Calculated properties

[PBEsol on r2SCAN+rVV10 geometries] a free-standing (101) film of 5 cation layers cut from tetragonal (P42/nmc) Hf0.5Zr0.5O2, indexed on a 3.6 × 3.6 × 5.2 Å cell, Hf and Zr in alternate planes, with 3 HCl taken up on each face per 45 Å² cell (remark: not checked against measurements; it may have no barrier to the lower form; sensitive to the arrangement of H; only metastable): magnitude of the vacuum potential step across the slab = 0.35 eV
[HSE06 on r2SCAN+rVV10 geometries] freestanding (112)-oriented tetragonal HfO2 (P42/nmc) thin film with a thickness of 8 cation layers, indexed with a = 3.6 Å, b = 3.6 Å, c = 5.2 Å, 1 × (O → NH) per 36 Å² on each surface (remark: not checked against measurements; it may have no barrier to the lower form; sensitive to the arrangement of H; only metastable): magnitude of the vacuum potential step across the slab = 0.00 eV, ionisation energy minus that of the adsorbate-free film (taken from the bulk valence band edge, mean of both sides) = 1.12 eV
[r2SCAN on r2SCAN+rVV10 geometries] free-standing ZrO2 slab (parent phase: monoclinic P21/c, orientation: (-111), cation layers: 5), 44 Å² surface cell, 5 H2O added to each of the top and bottom faces (remark: not checked against measurements; some molecules are loosely bound and turn easily; sensitive to the arrangement of H): magnitude of the vacuum potential step across the slab = 0.00 eV